We ran mBEEF on ordered Mg0.5Hg0.25Zn0.25Te in P3m1 and found that its V/N is 32.8 Å3/atom. When NpRh2Ge2 in I4/mmm (+1.5% biaxial strain in the (110) plane) is calculated with CHGNet 0.3.0 (machine-learned potential), the V/N is 18.2 Å3/atom. When FeCo3 in Pmmn is calculated with PET-OMat-S (machine-learned potential), the V/N is 11.0 Å3/atom. When Zr2MoSi2 in C2/m is calculated with r2SCAN, the V/N is 17.5 Å3/atom. When BaHgZn2 in R3m is calculated with vdW-DF-cx, the V/N is 25.4 Å3/atom. When Bi6S2Te7 in C2/m (-3% biaxial strain in the (100) plane) is calculated with PET-MAD-S 1.6+D3(BJ) (machine-learned potential), the V/N is 33.1 Å3/atom. We ran r2SCAN+D3(BJ) on CuO2F in C2221 (-2% biaxial strain in the (001) plane) and found that its V/N is 10.0 Å3/atom. When Y3Co7Au2 in R-3m is calculated with r2SCAN, the V/N is 15.9 Å3/atom. When Ca2MgO3 in Immm is calculated with TM, the V/N is 12.5 Å3/atom. We ran rVV10 on VS2 in R-3m (remark: not the ground state; doubtful) and found that its V/N is 18.9 Å3/atom. When ZrCoZn5 in P4/mmm (-1.6% biaxial strain in the (001) plane) is calculated with r2SCAN, the V/N is 15.5 Å3/atom. When Mn3Pt in Pm-3m (spins parallel) is calculated with r2SCAN (remark: doubtful), the V/N is 15.2 Å3/atom.